Calculated properties

Fe₄Co₇Pt₃ [P4mm], Ag_Fe (site 1 of 4), dopant: Ag, 25% by r2SCAN meta-GGA -> density of states within about 0.4 eV of the Fermi energy 0.583 states/eV per atom, spin polarization around the Fermi energy -55.02 %, total spin magnetic moment of the cell 23.22 μ_B, max. atomic spin moment ms 3.035 μ_B
Ru₆ZnSi₅ [C2/m], Zn_Si⁰ (site 2 of 3), 24 atoms per supercell by BEEF-vdW -> density of states within about 0.4 eV of the Fermi energy 0.474 states/eV per atom
BaScP₂O₈ [P3̄m1], Si_P, substitution level 1/6 by r2SCAN meta-GGA -> density of states within about 0.4 eV of the Fermi energy 0.703 states/eV per atom
YCo₂Si₂ [I4/mmm], Co_Si⁰, 25 atoms per supercell by optB88-vdW -> density of states within about 0.4 eV of the Fermi energy 0.681 states/eV per atom
Y₂Cu₃InGa₄ [P4̄m2], In_Y⁰, 30 atoms per supercell by DFT (PBEsol) -> density of states within about 0.4 eV of the Fermi energy 0.371 states/eV per atom
Sn4GeSi3 [R3m], neutral Si vacancy (next to 3 Ge and 1 Si), 32-atom cell by HSE06 hybrid DFT (remark: doubtful: the average over energy may be far from the value at the Fermi level itself, and can even change the other way) -> density of states within about 0.4 eV of the Fermi energy 0.174 states/eV per atom
Nb₃Fe₇CoAl [P3m1], Co_Fe⁰ (next to 6 Fe), 36 atoms per supercell by DFT (PBEsol) (remark: not the ground state) -> density of states within about 0.4 eV of the Fermi energy 1.171 states/eV per atom, spin polarization around the Fermi energy 0.52 %, total spin magnetic moment of the cell 18.54 μ_B, max. atomic spin moment ms 1.273 μ_B
Ag₂RhCl₆ [R3̄], Oᵢ⁰, 36 atoms per supercell by OFR2 -> density of states within about 0.4 eV of the Fermi energy 0.690 states/eV per atom
Rb₂NbBr₄I₂ [I4/mmm], V_Rb⁰, 36 atoms per supercell by rev-vdW-DF2 (remark: doubtful: a missing or small moment may come from starting with too little spin, or none) -> density of states within about 0.4 eV of the Fermi energy 0.760 states/eV per atom
NiAu₂Zn [P4/mmm], Ni_Au⁰, 32 atoms per supercell by HSE06 hybrid DFT -> density of states within about 0.4 eV of the Fermi energy 0.259 states/eV per atom
Sr₂IrPt [R3m] by TM -> density of states within about 0.4 eV of the Fermi energy 0.884 states/eV per atom
Pt4SSe2Te5 [P3m1], neutral Se vacancy (site 2 of 2), 36-atom cell by mBEEF -> density of states within about 0.4 eV of the Fermi energy 0.379 states/eV per atom